First-principles data

At the TASK on r2SCAN geometries level, indium-doped silicon (Fd-3m) with a substitutional dopant concentration of 7.7×10²⁰ cm⁻³ (1.56 at.%) (periodically repeated neutral dopants, lattice constants fixed at the undoped r2SCAN values, no SOC) (remark: the same calculation in HSE06 missed its lab check) shows an optical effective mass of the holes of 0.346 m_e and a unscreened plasma energy of 1.76 eV. At the GGA-PBEsol level, Cu vacancy in Cu3Al [Pmmn] (with the a axis shorter than b) (remark: the same calculation in r2SCAN missed its lab check on diffusion in compounds) shows an activation energy of diffusion, formation plus migration (along c, stoichiometric crystal at 300 °C) of 1.99 eV. According to r2SCAN+rVV10, the reaction RuCpEt(CO)2 → Ru(C5H5)Et(CO)* + CO (RuCpEt(CO)2 = dicarbonyl(cyclopentadienyl)(ethyl)ruthenium) on model SiOCH: methylated a-SiO$_2$, 2.8 Si-CH$_3$ nm⁻², 1.4 OH nm⁻² (lateral cell area: 1.45 nm²) (remark: one patch of a glass that a learned potential made; the slab may have a lower form) has a length of the new Ru-O bond in the product of 2.26 Å. According to B2GP-PLYP-D3(BJ)//ωB97X-D3(BJ), the gas-phase dissociative ionization e⁻ + SiH2(OEt) → SiH2⁺ + OEt + 2 e⁻ (remark: not checked against measurements; a structure keeps a stray imaginary mode) has a thermochemical threshold energy at 0 K of 12.71 eV. At the harmonic transition-state theory on RPBE//rev-vdW-DF2 level, the reaction IrCp(CO)2* → Ir(CO)2* + (Cp)* on Ir(211) (remark: the barrier may be too low, as DFT didn't follow the whole path; it probably has a faster way to split; an earlier saddle may be higher) shows a log10 of the backward rate constant in s⁻¹ (300 °C, per site at unit coverages) of 3.5 and a log10 of the reaction probability per collision from the gas (300 °C) of 0.0. At the optB88-vdW//rev-vdW-DF2 level, CH$_3$CH$_2$CH$_2$CH on Si-terminated C54-TiSi$_2$(111) (remark: the same calculation in rev-vdW-DF2 missed its lab check) shows a formation energy (against CH4(g) and H2(g)) of 2.58 eV. According to r²SCAN, Sn on Te's site in alpha-TeO2 [P41212] has a unpaired electrons (charge 0) of 0.0, a unpaired electrons (charge -1) of 1, a unpaired electrons (charge -2) of 0.0 and a local moment on the Sn atom (charge -1, in its PAW sphere) of 0.40 μB. At the ωB97M-V/SMD//B3LYP-D4 level, Si(SiH$_3$)(SnH$_3$)(OH)-H + HF (Si-H cleavage in water, SiGeSn cluster model) (extra explicit waters: 3, etchant: 1 M, mechanism: associative) (remark: this method missed its lab check) shows a Gibbs energy of the reactant complex relative to the separated reactants (25 °C) of 19.0 kJ/mol, a Gibbs energy of the first transition state relative to the separated reactants (Si-F forms and 2 H transfers, 25 °C) of 58.1 kJ/mol, a Gibbs energy of the intermediate relative to the separated reactants (adduct, 25 °C) of 40.6 kJ/mol, a Gibbs energy of the second transition state relative to the separated reactants (Si-H breaks and H transfer, 25 °C) of 67.4 kJ/mol and a Gibbs energy of the product complex relative to the separated reactants (25 °C) of -72.0 kJ/mol. At the ωB97M-V/SMD//B3LYP-D4 level, the wet-etch step in which HF in water breaks the Si-H bond of Si(OH)$_2$F-H (extra explicit waters: 3, etchant: 1 M, mechanism: associative) (remark: this method missed its lab check; the change with temperature is unreliable) shows a Gibbs energy barrier at 80 °C (largest rise from the reactants or any minimum reached first) of 81.0 kJ/mol and a log10 of the Eyring rate per bond in s⁻¹ (80 °C, 1 mol/L of etchant) of 0.9. At the ωB97M-V//r2SCAN+rVV10 level, Br$_2$ on Si(100)-(2×1) with each dimer atom capped by a single H (adsorbed as the whole molecule, 0.85 per square nanometre) (remark: not checked against measurements; at best metastable, as a reacted form is lower in r2SCAN+rVV10) shows an adsorption energy (negative if bound) of -0.21 eV. At the transition-state theory on RPBE level, a single copper adatom at an A-type step, with its square microfacet, on Co(0001) (remark: the same calculation in r2SCAN+rVV10 missed its lab check on barriers; only a scale, as the barrier is under 3 kT) shows a rate per path of hopping on the terrace (25 °C) of 1.2e+11 s⁻¹, a rate per path of hopping on the terrace (100 °C) of 2e+11 s⁻¹, a rate per path of hopping on the terrace (250 °C) of 3.6e+11 s⁻¹ and a rate per path of hopping on the terrace (400 °C) of 5.1e+11 s⁻¹. According to r²SCAN, an In atom (bonded to 5 O at 2.07 to 2.21 Å) in amorphous In-Ga-Zn oxide (In:Ga:Zn = 10:1:1) (defect-free, quenched sample 1) (remark: such values missed their lab check, which had only other elements; a learned potential made the glass; the sign means little, as η is near 1) has a quadrupole coupling C_Q of ¹¹⁵In of 197 MHz and a field-gradient asymmetry η of 0.93. According to r²SCAN, V_O + N near the interface of a-HfO$_2$ on a-InGaZn$_4$O$_7$ (1.0 angstroms inside the HfO$_2$ (amorphous) from interface 1) (remark: one site in one model; the defect moves or rebonds away from this site; a lower structure may be missing; not checked against measurements) has a binding energy (positive if bound) relative to a free N atom (Fermi level at the CBM of amorphous InGaZn4O7) of 1.99 eV. At the transition-state theory on PBEsol with r2SCAN+rVV10's prefactor level, a single ruthenium adatom at an A-type step, with its square microfacet, on Cu(111) (remark: the same calculation in r2SCAN+rVV10 missed its lab check on barriers; the adatom is metastable, as it's lower once it enters or rearranges the surface) shows a rate per path of hopping along the step's foot (25 °C) of 36000 s⁻¹, a rate per path of hopping along the step's foot (100 °C) of 1.4e+06 s⁻¹, a rate per path of hopping along the step's foot (250 °C) of 9.6e+07 s⁻¹ and a rate per path of hopping along the step's foot (400 °C) of 9.9e+08 s⁻¹. According to PBEsol on HSE06 geometries, the H$_{i}$–V$_{O}$ center in sapphire (alumina) (charge 0, spin 1/2, about C1 symmetry, nucleus: O with 4 Al at 1.85 to 1.96 Å, 1.87 Å from the atom with the most spin) (remark: this charge is never the stable one) has an isotropic ¹⁷O hyperfine coupling a of -46.7 MHz, an axial ¹⁷O hyperfine coupling b (A∥ = a + 2b) of -3.51 MHz, a quadrupole coupling eQVzz/h of ¹⁷O of 2.20 MHz and a net spin on the atom (in its Voronoi cell) of 0.030 electrons. According to CCSD(T)//PBE0-D3(BJ), the gas-phase reaction HfCl3(OEt) → HfHCl3 + MeCHO (remark: not checked against measurements) has a reaction enthalpy at 298 K of 277.5 kJ/mol.